First-principles data

r²SCAN gives Pm2NpN4 [Pbam] a ΔHf of -1.64 eV per atom.

r²SCAN+rVV10 gives C12H18N4O6U [P-1] a B/G of 2.28, a longitudinal speed of sound of 3.18 km/s, a shear sound velocity of 1.67 km/s, an average speed of sound of 1.87 km/s, a characteristic Debye temperature Θ of 263 K and a minimum lattice thermal conductivity of 0.81 W/mK.